Calculations on the Pᵢ defect in cubic MgZn₃Se₄ [No. 215] (ordered alloy) with HSE06 hybrid DFT yield a dNN(P–Zn) at q = +1 of 2.27 Å, a dNN(P–Se) at q = 0 of 2.19 Å and a dNN(P–Se) at q = -1 of 2.27 Å. With DD-RSH-CAM, we obtain for the P_Se defect in tetragonal MgZnSe₂ [No. 115] (ordered alloy) a dNN(P–Zn) at q = 0 of 2.36 Å and a displacement of P from the lattice site in charge state 0 of 0.14 Å.